r²SCAN ΔSCF on r²SCAN+rVV10 geometries run on clean Pt(111), surface Pt atom (bonded to 9 Pt, and to Mo of the adsorbate; 0.2 Å above the adsorbate-free surface's top heavy atom) beside the adsorbed product of the step MoF6 → MoF5* + F*, coverage = 0.94/nm2 (remark: its lab check passed, but had no case like this; the program warned about the relaxation's electronic state; the product may have lower forms) finished: core-level Pt 4f7/2 binding energy (from the Fermi level, calibrated to one measured line) = 71.70 eV, core-level Pt 4f7/2 binding-energy shift (relative to the substrate's own line) = 0.64 eV, initial-state part of the Pt 4f7/2 shift (relative to the substrate's own line) = 0.16 eV, final-state (screening) part of the Pt 4f7/2 shift (relative to the substrate's own line) = 0.48 eV